compound, space group, method, volume [Å³/atom]
Sr2Ag5Zn2, P4/mmm, r2SCAN, 22.0
SrAu3Zn2, Cmcm, r2SCAN, 20.9